Calculated properties

Calculations on Cu<sub>3</sub>Y<sub>3</sub>Sb<sub>4</sub> (space group I-43d, #220) with r2SCAN meta-GGA yield an elastic modulus c<sub>11</sub> of 156 GPa, an elastic modulus c<sub>12</sub> of 45.3 GPa and an elastic modulus c<sub>44</sub> of 53.8 GPa.